{"formula": "α-cristobalite SiO2 (101) with silanol number αOH = 4.9 nm⁻² (single silanols)", "case": "C atom (in C2H8AlHfO3; bonded to 3 H and Al; one of 2 alike) of the adsorbed product of the step Hf-O-H* + AlMe3 → Hf-O-AlMe2* + CH4 (earlier: HfCl4 binds at O-H and loses Cl as HCl, then H2O replaces the grafted group's Cl with OH, releasing HCl (three times)), coverage = 0.61/nm2", "xc": "HSE06 ΔSCF on r²SCAN+rVV10 geometries", "remark": "not checked against measurements; the product may have lower forms", "C 1s XPS chemical shift vs. gas-phase Al(CH3)3 (its C bonded to 3 H and Al) [eV]": -0.44}